Compound; Space group; Method; Remark; Effective mass of electrons [m_0]
KBrF2; P63/mmc, #194; rMGGAC; -; 1.15
RbK2I3; P-3m1; r2SCAN meta-GGA; -; 0.34
MgHg2Zn2S5; Imm2, #44; r2SCAN meta-GGA; -; 0.17
TlZnInI2Br4; C2, #5; DFT-LDA; -; 0.70
AlNbO4; Cmmm, #65; r2SCAN+D3(BJ); -; 0.93
Al5AsSb4; R3m, #160; TASK; -; 0.20
Rb3ClI2; P-3m1, #164; r2SCAN+D4; -; 0.37
KSc2NbO6; C2/m; r2SCAN meta-GGA; doubtful; 1.57
Cs2HfCl4Br2; I4/mmm, #139; HSE06 hybrid DFT; doubtful; 1.76
BaPbTi3O8; Cm, #8; MVS; -; 2.30
Pt4I3Br5; P1; MGGAC; -; 1.19
Sc2InYN4; P4mm; r2SCAN meta-GGA; -; 0.31
CsIrO2; P-3m1; r2SCAN meta-GGA; -; 0.50
KCaP; P4/nmm, #129; rMGGAC; -; 0.61
Na2LaBiTeS3; Pm, #6; DFT-LDA; doubtful; 0.30
LiAgTa2O6; R3, #146; OFR2; -; 1.01
MgCd2Zn3O6; R3, #146; DFT (PBEsol); -; 0.13
LiSbTe2; R-3m, #166; r2SCAN meta-GGA; -; 0.17
LaIn3Cu4O8; R-3m; DFT (PBEsol); -; 0.69
SrMgF4; I41/a, #88; HSE06 hybrid DFT; -; 0.53
Mg2Be2SSe3; P3m1, #156; DFT (PBEsol); -; 0.23
BaAl2Te2Se2; Pnc2, #30; DFT-LDA; doubtful; 0.39
CsRbAlGaS4; C2, #5; optB88-vdW; -; 0.37
Cs2La2ZnCdS6; Amm2; DFT-LDA; -; 0.33
Ba3SrTa2S9; P-3m1, #164; HSE06 hybrid DFT; -; 0.36
Ba2CdH6; P-3m1, #164; TM; -; 0.38
NaAlI4; I-4, #82; r2SCAN meta-GGA; doubtful; 0.47
Ti2Rh2SbAs; P-4m2, #115; r2SCAN meta-GGA; doubtful; 0.65
CaAgI2Br; C2, #5; PBEsol+D3(BJ); -; 0.28
Na2MgH4; I4/mmm, #139; DFT (PBEsol); doubtful; 0.57
Mg2CdZnTe4; P-42m, #111; MGGAC; doubtful; 0.22
Pb5S4Se; R-3m, #166; r2SCAN+rVV10; doubtful; 0.16